DFT results

| compound | space group | case | functional | result |
|---|---|---|---|---|
| PdAg intermetallic | No. 221 | - | GGA-PBEsol | Poisson's ratio (Hill) 0.405 |
| Hf2GeS4Se2 | No. 8 | -1.5% uniaxial deformation along [010], cell otherwise fixed | LDA | calculated energy band gap 0.0 eV |